Simulation summary

rev-vdW-DF2 gives AlGaTeS (P3m1) an arithmetic mean of the Voigt and Reuss shear moduli of 15.72 GPa, a VRH-averaged elastic modulus E of 39.62 GPa, an elastic modulus C11 of 85.30 GPa, an elastic modulus C12 of 21.53 GPa and an elastic modulus C13 of 11.70 GPa. PET-MAD-S 1.6 (machine-learned potential) predicts that ZrBa2Li2S5 (C2/m) (remark: without LO-TO splitting) has a maximum zone-center phonon frequency (no LO-TO splitting) of 460 cm⁻¹. DFT (PBEsol) gives ZnCdSi2SbP3 (P1) (at 6 gigapascals) a computed minimum direct band gap of 0.787 eV. DFT (PBEsol) gives Nb2MoSi2 (P4/mbm) a density of states within about 0.2 eV of the Fermi energy of 0.610 states/eV per atom, an arithmetic mean of the Voigt and Reuss shear moduli of 128.4 GPa, a VRH-averaged elastic modulus E of 322.2 GPa, an elastic modulus C11 of 392.4 GPa, an elastic modulus C12 of 145.9 GPa and an elastic modulus C13 of 148.9 GPa. HSE06 hybrid DFT gives InSiO3 (P-31m) a m_e* of 0.35 m_e. PET-MAD-S 1.6+D3(BJ) (machine-learned potential) gives Al4Te2SeS (R3m) a lowest zone-center optical phonon frequency (negative if imaginary) of 21.68 cm⁻¹. DFT (PBEsol) predicts that ZnPrMg (P-62m) has a density of 5.566 g/cc, a mean nearest-neighbor separation of 2.914 angstrom, an a of 7.266 angstrom, a c of 4.514 angstrom and an average distance from the Pr site to its 15 nearest neighbors of 3.419 angstrom. PBEsol0 gives ZnHg2SeTe2 (Imm2) (at 3 gigapascals) a computed band gap of 1.01 eV. HSE06 hybrid DFT predicts that Zn2Ba2OSe2F2 (I4/mmm) has a computed minimum direct band gap of 2.970 eV, a hole effective mass (harmonic mean over directions) of 1.931 m_e, an arithmetic mean of the Voigt and Reuss shear moduli of 28.85 GPa, a VRH-averaged elastic modulus E of 75.49 GPa, an elastic modulus C11 of 111.8 GPa and an elastic modulus C12 of 72.78 GPa. r²SCAN+rVV10 predicts that AgPd2Mg (P4/mmm) has a density of states within about 0.2 eV of the Fermi energy of 0.227 states/eV per atom and an average Fermi velocity of 9.672 10⁵ m/s. rMS-RPBEl predicts that WMoRh2 (I4/mmm) has a density of states within about 0.2 eV of the Fermi energy of 0.476 states/eV per atom and an average Fermi velocity of 7.170 10⁵ m/s. HSE06 hybrid DFT predicts that Sn2Mg2PAs3 (C2) has a computed band gap of 1.45 eV.